## rhombohedral AgAu [R-3m]
HSEsol results
calculated band gap: 0.0 eV

## cubic AlCo2Si [Fm-3m], AFM, alternating (110) planes
OFR2 results
volume per atom: 11 Å³/atom

## orthorhombic BiAl2IrO8 [Cmmm]
PBEsol results
DOS within ~0.4 eV of EF: 0.311 states/eV per atom
degree of spin polarisation around EF: 5.77 %
maximum site-projected spin moment: 0.486 μ_B

## rhombohedral MoTiCN [R3m], pressure: 9 GPa
PBEsol results
volume per atom: 10 Å³/atom

## orthorhombic ordered ZrW0.5Mo0.5S4 [Pmm2]
LDA results
calculated band gap: 0.0 eV

## monoclinic CaSiP2O8 [C2/c]
MACE-MPA-0+D3(BJ) (machine-learned potential) results
Voigt–Reuss–Hill shear modulus: 66.45 GPa
Hill-averaged Young's modulus: 160.1 GPa
ν (Hill average): 0.205
longitudinal sound speed in the polycrystalline material: 7.459 km s⁻¹
polycrystalline shear wave velocity: 4.544 km s⁻¹
Debye temperature from elastic constants: 670.0 K

## tetragonal K2CsAsO4 [I-42m]
MACE-MPA-0+D3(BJ) (machine-learned potential) results
volume per atom: 21 Å³/atom

## rhombohedral Sn3HfS7Se [R3m]
PBEsol results
calculated band gap: 0.5 eV

## tetragonal InMn2CuS4 [I-42m], with the lattice vectors of CuMn2InSe4
PBEsol results
maximum site-projected spin moment: 4.182 μ_B

## monoclinic VZr5C6 [C2/m]
r2SCAN results
DOS within ~0.4 eV of EF: 0.261 states/eV per atom

## WInO4 [Cmmm], +1% uniaxial strain along [010]
r2SCAN results
volume per atom: 12 Å³/atom

## trigonal ordered WSSe0.5Te0.5 [P3m1], (0001)-plane biaxial strain: -1%
r²SCAN+D3(BJ) results
energy relative to the unstrained structure: 3.327 meV atom⁻¹
average in-plane stress (tensile positive): -2.611 GPa